Calculated properties

reaction SiF* → F* + Si* on Si-terminated tetragonal WSi2(112) precovered with 16.9 Si per nm², surface cell area 1.24 nm² by optB88-vdW//rev-vdW-DF2 (remark: the same calculation in rev-vdW-DF2 missed its lab check on clean surfaces' barriers; the surface itself rearranges; the layer rearranges into a lower form than its reference; the layer has a lower arrangement that the search missed; counts from the reactant's rearranged layer) → activation barrier from the adsorbed reactant 1.47 eV
cubic GaAs in F-43m, no. 216, substitutional Au on the Ga site at a perfect screw dislocation, Burgers vector 1/2⟨110⟩, line along ⟨110⟩, core structure: glide set, reconstructed with a double period, one defect per 16.0 Å of line by HSE06 on r2SCAN geometries (remark: the same calculation in r2SCAN missed its lab check in Si) → binding energy to the dislocation (positive if they attract, Fermi level at mid-gap, charge 0 at the core and -1 in the bulk) 1.10 eV, binding energy to the dislocation (positive if they attract, charge 0) 1.42 eV, binding energy to the dislocation (positive if they attract, charge -1) 1.08 eV, binding energy to the dislocation (positive if they attract, charge -2) 0.67 eV
gaseous Sn(O2CH)2, name: bis(formato)tin by G0W0@ωB97X-D3(BJ)//ωB97X-D3(BJ) (remark: not checked against measurements) → binding energy of occupied level 14 (counted from the highest, with levels of like energy grouped) 33.8 eV
α-cristobalite SiO2(101) with 4.9 single silanols per nm², reaction O-Mn(EtCp)* + H2S → O-Mn(SH)* + EtCpH (co-reactant's ligand exchange; following O-H* + Mn(EtCp)2 → O-Mn(EtCp)* + EtCpH; the grafted Mn is bonded to one O and one OH of the surface), 1.63 nm² cell by transition-state theory on ωB97M-V//r2SCAN+rVV10 (remark: r2SCAN+rVV10 missed its lab check on barriers; the products lie above the transition state) → log10 of the rate constant of crossing the barrier in s⁻¹ (from the adsorbed state, 300 °C) 6.2, log10 of the rate constant of crossing the barrier in s⁻¹ (from the adsorbed state, 400 °C) 7.1
the aqueous conversion of [La(C5H7O2)(OH)(H2O)4]⁺ (distorted pentagonal bipyramidal, singlet, ligand bound by 2 carbonyl O) to [La(C5H7O2)(OH)(H2O)3]⁺ (trigonal prismatic, singlet, ligand bound by 2 carbonyl O), balanced by liquid water; ligand, in any protonation state: acetylacetonate by PBE0-D3(BJ)/SMD//B3LYP-D4 with no outer waters (remark: not checked against measurements) → standard Gibbs energy change at 25 °C -1.4 kJ/mol
Al3Zr in I4/mmm, free-standing 1.15 nm diameter [100] nanowire, D023 structure, 24 atoms per repeat, as Al18Zr6 by RPBE on rescaled r2SCAN geometries (remark: not checked against measurements) → excess energy over the bulk crystal (0 K) 0.653 eV/atom, excess energy per nominal surface area (0 K) 1.71 J/m²
Ru substituting for Al at the coincidence interface of NiAl(110) with Si-terminated 3C-SiC(111), interfacial solute density of one atom per 1.16 nm², 10:14 surface cells in coincidence at 10.9°, SiC side strained by 1.4% and -0.6% by r2SCAN meta-GGA (remark: not checked against measurements; an idealized interface, with no sites tried inside the SiC) → segregation energy from a substitutional site in bulk NiAl (negative if bound) (most stable site) -0.82 eV
coherent Si0.5Ge0.5/Si(001) heterostructure with Si0.5Ge0.5 strained to the substrate, Si vacancy (charge -1; spin moment 1 μB; 4.9 Å into the Si0.5Ge0.5 from the interface; nearest its centre are Si at 1.9 Å, Si at 1.9 Å and Ge at 2.0 Å) in a stack by PBEsol on HSE06 geometries (remark: atoms' shifts narrowly missed their lab check; one small model of the interface) → initial-state Ge 2p binding-energy shift caused by the defect (one atom 3.8 Å from the defect's centre) -0.22 eV, initial-state Si 2p binding-energy shift caused by the defect (mean over 2 atoms 3.8 Å from the defect's centre) -0.22 eV, initial-state Ge 2p binding-energy shift caused by the defect (mean over 2 atoms 3.9 Å from the defect's centre, the lower in value of 2 sorts there) -0.32 eV, initial-state Ge 2p binding-energy shift caused by the defect (one atom 3.9 Å from the defect's centre, the higher in value of 2 sorts there) -0.23 eV, initial-state Si 2p binding-energy shift caused by the defect (one atom 3.9 Å from the defect's centre) -0.36 eV, initial-state Si 2p binding-energy shift caused by the defect (one atom 4.0 Å from the defect's centre) -0.35 eV
hydroxylated α-Al2O3(1-102), with 4.1 terminal OH and 4.1 bridging OH per nm², ordered monolayer of the aminosilane C12H29NSi (O-H* + R-SiMe2(NMe2) → O-SiMe2R* + HNMe2, R = octyl) by BEEF-vdW on rev-vdW-DF2 geometries (remark: not checked against measurements; a small difference, which magnifies errors) → reaction energy per added molecule (on going from 2.05 to 2.74 per nm², negative if favourable) -0.4 eV
surface dissociation step HCN* + * → CN* + H* on Al/Ru-terminated RuAl(110) by rev-vdW-DF2 → C-H distance in the transition state (breaking bond) 1.40 Å, magnitude of the transition state's imaginary frequency (rigid slab) 602 cm-1, net Bader charge on the adsorbate in the transition state -0.99 e, zero-point correction to the forward barrier -0.16 eV
W(110)-(2×1) with 0.5 ML of O in threefold hollow sites, surface O atom (bonded to 3 W, and to Si of the adsorbate; 0.2 Å above the adsorbate-free surface's top heavy atom) beside reacted SiMe3Cl (split into C3H9Si (on O) and Cl (on W)), surface concentration Γ = 0.88 nm⁻² by PBEsol ΔSCF on r2SCAN+rVV10 geometries (remark: its lab check passed, but had no case like this; other products may be lower) → core-level O 1s binding energy (from the Fermi level, calibrated to one measured line) 531.86 eV
As vacancy with added H near the Al2O3/As-terminated GaAs(001) interface, at a depth of 0.7 Å in GaAs, measured from interface 1 between its upper As-terminated (001) face and Al2O3 by HSE06 hybrid DFT (remark: one site in one model; shallow levels aren't counted; a stable charge may be missing; its depth differs with its charge) → stable charge with the Fermi level at the VBM of GaAs 0.00 e, stable charge with the Fermi level at the CBM of GaAs -1 e